## chalcopyrite zinc germanium phosphide, gap: own, wavelength: 589, thickness: 500
r2SCAN with independent particles and r2SCAN's gap results
spread of the absorption onset energy E_onset between polarisations: 0.07 eV
α(589 nm): 2.18 per μm
photovoltaic efficiency limit for an absorber thickness of 500 nm: 15.9 %
high-frequency dielectric constant ε_∞ in the independent-particle approximation: 10.82
experiment: electronic permittivity 10.07 (chalcopyrite)

## Sc2Re3Os (P6_3/mmc, No. 194), (0001)-oriented surface
r2SCAN meta-GGA results
E_vac − E_F: 2.99 eV

## Ba5NiBi2 (Pbam, No. 55)
r2SCAN meta-GGA results
volume per atom: 41.3 Å^3/atom

## rock salt scandium phosphide
r2SCAN meta-GGA results
magnetization M: 0.00 Bohr magnetons per atom

## CrB-type YGe
r2SCAN meta-GGA results
G: 60 GPa
Young modulus: 145 GPa

## BaY2SiO3N2 (I4cm, No. 108)
DD-r2SCANH with spin-orbit coupling results
difference between the lowest direct and fundamental band gaps (E_dir − E_g) in DD-r2SCANH: 0.15 eV

## Pd2IrSbTe2 (Pnma)
GGA-PBEsol results
ΔH_f: -0.30 eV/atom

## CsBeVO4 (F-43m, No. 216)
DD-r2SCANH with spin-orbit coupling results
calculated band gap: 6.60 eV

## Y2Bi2O7 (C2221)
r2SCAN meta-GGA results
mass density: 7.45 g/cm3
formation energy with respect to competing phases: 3 meV per atom
cohesive energy per atom: 5.34 eV/atom

## Cs8Zr4Ti10TaSiAsO35 (P1)
r2SCAN meta-GGA results
bulk modulus: 51 GPa

## Sr2Ir6TlGe2Si2As2 (I4/mmm)
r2SCAN meta-GGA results
remark: with spin-orbit coupling
formation energy with respect to competing phases: 80 meV per atom

## SbSeCl (P3m1)
r2SCAN+D4 results
bulk modulus: 23 GPa

## Ba3GaN3 (P63/m), neutral N vacancy
r2SCAN meta-GGA results
remark: unsure
net magnetic moment of the vacancy supercell relative to the pristine supercell: 0.00 μB

## Bi2Te3 (bismuth telluride) (Fddd, No. 70)
HSE06 hybrid DFT results
calculated band gap: 0.52 eV
experiment: Bi2Te3 (R-3m): band gap 0.13 eV (298 K)

## NiPt3 (P-3m1, No. 164)
r2SCAN meta-GGA results
largest site-resolved magnetic moment: 1.19 μB
net magnetization: 0.00 T
magnitude of the spin polarization at the Fermi level: 0.00 %
lowest energy among non-FM spin configurations, referenced to FM: -28 meV per magnetic atom

## FePd8 (Immm, No. 71)
r2SCAN meta-GGA results
remark: 69% if the elements aren't told apart
proportion of the equilibrium particle surface occupied by the dominant facet type: 41 %

## TlPt2S3 (P-3m1, No. 164)
r2SCAN+rVV10 results
mass density: 8.98 g/cm3
formation energy with respect to competing phases: -34 meV per atom
cohesive energy per atom: 4.50 eV/atom

## TbNiAl2 (Cmcm, No. 63)
r2SCAN meta-GGA results
minimum swap energy ΔE_swap over pairs of unlike atoms: 1.80 eV

## RbNaGe2O5 (Pna2_1, No. 33)
r2SCAN meta-GGA results
energy of the self-trapped hole level above the valence band maximum: 2.27 eV
E_ST(h⁺): 1.00 eV

## BaZn2As2 (P-3m1, No. 164), elements: metals
r2SCAN meta-GGA results
minimum swap energy ΔE_swap over pairs of unlike atoms: 3.15 eV

## Sn12Ta5Se22 (P1)
r2SCAN+rVV10 results
remark: the magnetic order is undecided
magnetization M: 0.00 Bohr magnetons per atom

## BaAc4P4S (I4/m)
r2SCAN meta-GGA results
mass density: 6.28 g/cm3
formation energy with respect to competing phases: 35 meV per atom
cohesive energy per atom: 5.11 eV/atom

## Ba2PdHfO6 (Fm-3m)
r2SCAN+rVV10 results
mass density: 8.07 g/cm3
formation energy with respect to competing phases: 12 meV per atom
cohesive energy per atom: 5.98 eV/atom

## HgIn4Te2Se (P2/m, No. 10), (20-1)-oriented surface
r2SCAN+rVV10 results
remark: perhaps lowered by a distortion
E_surf: 0.46 J/m2

## Pa3Zr2N5 (R-3m, No. 166)
r2SCAN meta-GGA results
bulk modulus: 236 GPa

## Ba4V2O8Te (C2/m, No. 12)
r2SCAN meta-GGA results
calculated band gap: 1.84 eV

## Ba2Sc2O5 (Ima2, No. 46), (110)-oriented surface
r2SCAN meta-GGA results
remark: may be polar
E_surf: 1.57 J/m2

## Lu4Ta12O35S (Cm, No. 8)
r2SCANh results
ΔH_f: -3.21 eV/atom

## YCrF6 (R-3, No. 148), (01-12)-oriented surface
r2SCAN meta-GGA results
E_ads of CO (this calculation's functional): -0.61 eV
CO bond distance in the adsorbed state: 1.119 Å

## LaBiO3 (C2/m)
r2SCAN+U results
bulk modulus: 44 GPa

## CsNbO3 (cesium niobate) (Pbcm, No. 57)
HSE06 hybrid DFT results
calculated band gap: 5.62 eV

## Cs2Cd3S4 (Ibam, No. 72)
G0W0@r2SCAN (with r2SCAN's spin-orbit coupling added) results
calculated direct bandgap E_g,dir (G0W0 with SOC): 3.52 eV
smallest vertical gap minus band gap by single-shot GW including spin-orbit effects: 0.00 eV